Compound; System; Functional; Remark; Result
O interstitial near the SiO2–Si(110) interface; 1.7 Å on the Si side of interface 1, coordinated by 2 Si at charge 0 and by 2 Si at charge -2; HSE06 hybrid DFT; "one site in one model; a metastable level; its rebonding leaves an atom further out short of a bond; its depth differs with its charge; this method missed its lab check"; "E(-1/-2) − EV, with EV of Si 0.95 eV; E_CBM(Si) − ε(-1/-2) 0.18 eV; defect level (-1/-2) above EV of a-SiO2 4.48 eV; separation between the amorphous SiO2 conduction-band edge and the -1/-2 trap level, EC − Et 2.99 eV"
O vacancy near the interface of HfO2/SiO2 on Si(001) (model 2); a-SiO2, 0.6 Å from interface 3, the 2nd SiO2/HfO2 interface, 1 Hf + 1 Si nearest neighbours; HSE06 hybrid DFT; "one site in one model; one charge is only metastable; this method missed its lab check"; "E(+1/0) − EV, with EV of Si -0.04 eV; E_CBM(Si) − ε(+1/0) 1.17 eV; defect level (+1/0) above EV of a-HfO2 2.71 eV; separation between the amorphous HfO2 conduction-band edge and the +1/0 trap level, EC − Et 2.85 eV; defect level (+1/0) above EV of a-SiO2 3.56 eV; separation between the amorphous SiO2 conduction-band edge and the +1/0 trap level, EC − Et 3.92 eV"